Hf3Si2N6 (space group No. 166) | r2SCAN meta-GGA | magnetic moment 0.0 μB per atom
Ta2Si3N6 (space group R-3m) | r2SCAN meta-GGA | magnetic moment 0.0 μB per atom
V2In2N (space group No. 166) | r2SCAN meta-GGA | magnetic moment 0.0 μB per atom
rock-salt silver(I) chloride | rev-vdW-DF2 | magnetic moment 0.0 μB per atom
MgSi2O5 (space group No. 55) | r2SCAN meta-GGA | magnetic moment 0.0 μB per atom
LiMg2Pd (space group Fm-3m) | r2SCAN meta-GGA | magnetic moment 0.0 μB per atom
PbSn3Nb4O12F4 (space group P2/c) | r2SCAN+rVV10 | magnetic moment 0.0 μB per atom
ScTi2O4 (space group Cmmm) | DFT (PBEsol) | magnetic moment 0.0 μB per atom